First-principles data

r²SCAN run on Ta2V3Si (space group P63/mmc), +4.5% biaxial strain in the (0001) plane finished: a = 5.143 angstrom, c = 8.017 angstrom, density ρ = 9.817 g/cm^3, ⟨dNN⟩ = 2.618 angstrom, minimum first-shell distance around Ta = 2.874 angstrom, longest Ta–X distance (X = first-shell neighbor) = 3.126 angstrom
PBE run on rhombohedral BaSr2P2O8 (space group #166), (0001)-plane biaxial strain: +1.5% finished: a = 5.602 angstrom, c = 20.32 angstrom, density ρ = 4.533 g/cm^3, ⟨dNN⟩ = 1.799 angstrom, minimum first-shell distance around P = 1.554 angstrom, longest P–X distance (X = first-shell neighbor) = 1.566 angstrom
PBE run on monoclinic Sn2GeSi3N8 (space group #6) finished: a = 8.113 angstrom, unit-cell parameter b = 3.116 angstrom, c = 8.175 angstrom, density ρ = 4.638 g/cm^3, ⟨dNN⟩ = 1.805 angstrom, conventional-cell β = 118.7 degrees
PBE run on tetragonal LiCuIn2Se4 (space group #82) finished: a = 5.929 angstrom, c = 11.90 angstrom, density ρ = 4.892 g/cm^3, ⟨dNN⟩ = 2.511 angstrom, minimum first-shell distance around Se = 2.449 angstrom, longest Se–X distance (X = first-shell neighbor) = 2.647 angstrom
r²SCAN run on monoclinic Ge2Sc2S2Te3 (space group #8), at a pressure of 1.5 GPa finished: a = 12.66 angstrom, unit-cell parameter b = 5.667 angstrom, c = 8.929 angstrom, density ρ = 4.943 g/cm^3, ⟨dNN⟩ = 2.627 angstrom, minimum first-shell distance around Sc = 2.531 angstrom
PBEsol run on trigonal WMoB4 (space group #164), ordering with P-3m1 symmetry, 14% of pairs unlike finished: a = 3.002 angstrom, c = 13.92 angstrom, density ρ = 9.878 g/cm^3, ⟨dNN⟩ = 1.932 angstrom
PBEsol run on monoclinic ScInYGaN4 (space group #10), -1.6% strain applied along the [100] axis finished: a = 5.554 angstrom, unit-cell parameter b = 3.220 angstrom, c = 5.666 angstrom, density ρ = 6.504 g/cm^3, ⟨dNN⟩ = 2.212 angstrom, minimum first-shell distance around In = 2.225 angstrom
PBEsol run on corundum-type Cr2O3, (11-20)-plane biaxial strain: +1% finished: a = 4.871 angstrom, c = 13.87 angstrom, density ρ = 5.368 g/cm^3, ⟨dNN⟩ = 1.943 angstrom, minimum first-shell distance around O = 1.942 angstrom, longest O–X distance (X = first-shell neighbor) = 2.009 angstrom [lab value: unstrained Cr2O3 (R-3c): density 5.1 g/cm³ (powder, pigment, specific gravity); unstrained Cr2O3 (corundum, R-3c): a = 4.961 Å (298 K)]